Crystal  Symmetry  Functional  Result
Ba5Zr2P3 (barium zirconium phosphide)  Pc  DFT-r2SCAN  ΔHf -0.92 eV atom⁻¹
Ti5FeSb6 (titanium iron antimonide)  P-3m1  DFT (LDA)  spin-spiral wavenumber q (generalised Bloch theorem) 0 ° per nm